According to DFT-PBE, a (110)-oriented B1 LiCl surface (19.7 Å thick) has an electron affinity χ of 1.5 eV.
According to DFT-PBE, a Mn_Co^{0} center (next to 2 Fe, 2 Mn and 4 Si) in MnFe2Co6Si3 (I4/mmm) (pure-element reservoirs, 24-atom supercell) has an E_form of 0.2 eV.
According to PBE+D3(BJ), a Te_I center (site 1 of 2) in Sb2SSeI2 (P21/m) (25% Te doping) has a lattice constant a of 8.560 Å, a b lattice parameter of 3.983 Å, a lattice parameter c of 10.26 Å, a doped-site bond distance d_avg, averaged over the 2 nearest neighbours of 2.938 Å and a relative change in volume per atom of -2.044 %.
At the DFT-PBEsol level, the (110) surface of Cu (Fm-3m) (6.3 Å film) shows a mean NN distance of 2.460 Å, a z_max − z_min of the slab's atomic positions of 4.903 Å and a shortest interatomic contact of 2.452 Å.
According to DFT-r2SCAN, a Ge_Si^{0} center (next to 4 Si) in ordered Ge0.25Si0.75 (P-4m2) (supercell of 32 atoms, under germanium-rich conditions) (remark: doubtful: it includes the strain energy of another functional's geometry) has an E_form of 0.1 eV.
According to DFT-PBEsol, HfSeTe (P3m1) has a calculated band gap Eg of 0.0 eV.
At the DFT-PBEsol level, HfTaC2 (P4/mmm) (remark: without LO-TO splitting) shows a highest-frequency Γ mode without LO–TO splitting of 639 1/cm.
According to PET-OMat-S (machine-learned potential), a Zr_Ti center in Ti2CN (R-3m) (1/14 substitution) has a ΔE_sub of 0.4 eV.
At the B3LYP level, a Si_Mg^{0} center in Mg4SnSiO8 (F-43m) (28-atom supercell) (remark: doubtful: the moment doesn't fit the electron count, so bands are partly filled on this k-mesh) shows a calculated largest gap near EF of 2.278 eV, a calculated highest occupied to lowest unoccupied eigenvalue gap of 0.000 eV, a cell spin magnetic moment of 1.5 μB and a maximum local spin moment of 0.314 μB.
According to r2SCAN+D3(BJ), a two-dimensional (2D) nanosheet of kawazulite (Bi2Te2Se) (number of layers: 3) has a VBM depth below vacuum of 5.3 eV.
Experimentally, ZrPdSn (F-43m) has a = 6.321 Å (AgAsMg type, powder). At the DFT-r2SCAN level, half-Heusler ZrPdSn shows a lattice constant a of 6.357 Å.
According to DFT-r2SCAN, a neutral Ti vacancy (site 1 of 2) in CaTi4P6O24 (R-3) (35-atom cell, from the pure elements) (remark: doubtful: it includes the strain energy of another functional's geometry) has an E_form of 18.3 eV.
At the revPBE level, a thin (010)-oriented layer of GaAl2As3 (parent-cubic {110} orientation, with a thickness of about 12 Å) shows a calculated smallest valence-to-conduction band gap at the same k-point of 1.550 eV.
According to PBE0@PBE, the (110) surface of BaSrO2 (P4/mmm) (8.0 Å film) has a calculated smallest valence-to-conduction band gap at the same k-point of 3.833 eV.
According to DFT-PBEsol, a V_C^{0} center (site 2 of 2) in SnC (P63mc) (supercell of 32 atoms, under carbon-rich conditions) has an E_form of 0.3 eV.
According to PBE+D3(BJ), In substituting for Pd in Pd3P2S8 (P-3m1) (11.1% In) has a lattice constant a of 6.775 Å, a lattice parameter c of 7.317 Å, a doped-site bond distance d_avg, averaged over the 4 nearest neighbours of 2.764 Å and a relative change in volume per atom of 0.927 %.